Simulation summary

MgGeN2O8 (space group C2/m) was studied in PBEsol, where its mean electron effective mass equals 0.46 electron masses. ordered Mg0.5Hg0.5S0.25Se0.75 (space group P3m1, no. 156) was studied in HISS+SOC, where its mean electron effective mass equals 0.13 electron masses. Within PBEsol+SOC, Cu2MgSiTe4 (space group I-42m) is found to have a mean electron effective mass of 0.08 electron masses. Within optB88-vdW, pyrochlore Lu2Hf2O7 (space group Fd-3m) is found to have a mean electron effective mass of 0.53 electron masses. Na2MgSnSe4 (space group I-4, no. 82) was studied in rMGGAC, where its mean electron effective mass equals 0.40 electron masses. RbLuO2 (space group P63/mmc, no. 194) was studied in PBEsol (remark: doubtful), where its mean electron effective mass equals 0.36 electron masses. Within rVV10, La2YF3At6 (space group Cm, no. 8) (remark: doubtful) is found to have a mean electron effective mass of 1.07 electron masses. Fr2TlInCl6 (space group Fm-3m) was studied in HLE16, where its mean electron effective mass equals 0.54 electron masses.